Computed values

| Crystal | Symmetry | Case | Method | Calculated band gap [eV] |
|---|---|---|---|---|
| Hf₂S₂SeTe | - | free-standing 2D crystal, strained -2.4% along both in-plane axes | GGA-PBEsol | 0.00 |
| HfSnSi2O8 | Immm | - | mBJ | 4.05 |